Calculated properties

formula	space group	case	theory	γ_surf [J m-2]
orthorhombic HZO(100) slab	Pmmn, #59	3.6 Å film	PET-OMAD-S (machine-learned potential)	0.99